DFT results

Cs₂TlVSe₄ (space group I4̄2m) (at p = 1 GPa) was studied in r²SCAN (remark: without LO-TO splitting), where its maximum zone-center phonon frequency (no LO-TO splitting) equals 385 cm⁻¹.